Simulation summary

DFT (r2SCAN) predicts that LaTiSiGe2 in I-4m2 (at the lattice parameters of LaTiAlGe2) has a bulk resistivity × MFP, c direction of 12.51 10⁻¹⁶ Ω m².
GFN1-xTB (tight binding) gives Pd7Cu in Fm-3m (remark: without LO-TO splitting) a maximum zone-center phonon frequency (no LO-TO splitting) of 201 cm⁻¹.